DFT results

According to rev-vdW-DF2, B2H6 on an otherwise clean W(110) surface (coverage 0.88 × 10¹⁴ cm⁻², molecular state) (remark: partly dissociated, with a bond stretched by over 18%; at best metastable, as a reacted form is lower in r2SCAN+rVV10) has a shortest bond from adsorbate B to surface W of 2.33 Å.